First-principles data

formula; symmetry; theory; mean atomic volume [Å^3/atom]
Ba2TiMoO6; P4/mmm; DFT (r2SCAN); 13.1